First-principles data

| formula | space group | theory | remark | mixing energy relative to Ba₂LaRuO₆ and Sr₂LaRuO₆ in the R3̄ structure [meV per atom] |
|---|---|---|---|---|
| BaSrLaRuO₆ | R3, rhombohedral | DFT (LDA) | doubtful: it includes the strain energy of another functional's geometry | 8.568 |